{"formula": "Mg3NSb", "sg": "Pm-3m, No. 221", "case": "+1.6% biaxial (001) strain at constant perpendicular cell length", "xc": "r2SCAN meta-GGA", "strain energy [meV/atom]": 5.221, "average in-plane stress (tensile positive) [GPa]": 3.105}
{"formula": "GaAlN2", "sg": "I-42d", "case": "+2.4% biaxial strain in the (100) plane, other dimensions held", "xc": "r2SCAN meta-GGA", "mean nearest-neighbour distance [Å]": 1.934, "minimum distance from Al to its nearest neighbors [Å]": 1.917, "d_max from Al to its first coordination shell [Å]": 1.917}
{"formula": "Hg2S3Se3Zn4", "sg": "P3m1, No. 156", "case": "uniaxial ε_[0001] = +2%, ε⊥ = 0", "xc": "HSE06 hybrid DFT", "calculated energy band gap [eV]": 1.40}
{"formula": "LaFeF6", "sg": "Fm-3m", "xc": "PBEsol+U", "magnetic moment [μB per atom]": 0.62}
{"formula": "Ag2In2SeS3", "sg": "C2", "case": "+1.5% biaxial strain in the (001) plane", "xc": "evGW0@r²SCAN", "calculated minimum direct energy gap [eV]": 1.153}
{"formula": "PdPtGe2S4Se2", "sg": "Cm", "xc": "r²SCAN+rVV10", "calculated energy band gap [eV]": 1.24}
{"formula": "SrCu", "sg": "R-3m", "xc": "r2SCAN meta-GGA", "remark": "doubtful", "mean carrier speed at the Fermi energy [10⁵ m/s]": 4.668}
{"formula": "Ge2S3Se", "sg": "P-3m1, No. 164", "xc": "r²SCAN+D3(BJ)", "conduction-band effective mass [m0]": 0.38}
{"formula": "AuPtRuV", "sg": "Pmmm, No. 47", "xc": "MACE-MPA-0 (machine-learned potential)", "VRH shear modulus G [GPa]": 109.0, "Young's modulus E in the Hill approximation [GPa]": 283.0, "Hill-averaged Poisson ratio": 0.298, "longitudinal acoustic velocity (polycrystalline average) [km/s]": 5.013, "transverse elastic wave velocity in the polycrystal [km/s]": 2.689, "θD from elastic constants [K]": 362.7}
{"formula": "Mg2O5Zn3", "sg": "R3m, No. 160", "expt.": "Zn0.6Mg0.4O (alloy, wurtzite, P63mc): optical gap 4.35 eV (film, 298 K, direct-gap plot, excitonic edge, barrier layer, optical transmittance)", "xc": "revM06", "calculated energy band gap [eV]": 5.00}
{"formula": "CrRh2Sn", "sg": "I4/mmm, No. 139", "case": "+2% uniaxial strain parallel to [110]", "xc": "HSE03", "volume per atom [Å^3/atom]": 15.3}
{"formula": "rock-salt ScSe", "xc": "SevenNet-0 (machine-learned potential)", "formation energy [eV atom⁻¹]": -1.64}
{"formula": "Pt2Se6Ti", "sg": "P-3m1, No. 164", "case": "pressure: 4 GPa", "xc": "MS-B86bl", "density of states within about 0.2 eV of the Fermi energy [states/eV per atom]": 0.233}
{"formula": "PdAuIn2", "sg": "P-3m1", "case": "-1.5% biaxial strain in the (0001) plane", "xc": "r²SCAN-L", "density of states within about 0.2 eV of the Fermi energy [states/eV per atom]": 0.488, "mean carrier speed at the Fermi energy [10⁵ m/s]": 8.145, "strain energy [meV/atom]": 3.255, "average in-plane stress (tensile positive) [GPa]": -1.534}
{"formula": "CaO6V2", "sg": "C2/m, No. 12", "case": "-0.5% uniaxial strain parallel to [001]", "xc": "HSE06 hybrid DFT", "calculated minimum direct energy gap [eV]": 4.524}
{"formula": "high-pressure clinoenstatite (MgSiO3)", "sg": "C2/c", "case": "-2.25% biaxial strain in the (001) plane, other dimensions held", "xc": "PET-OMat-S (machine-learned potential)", "strain energy [meV/atom]": 8.636, "average in-plane stress (tensile positive) [GPa]": -6.302}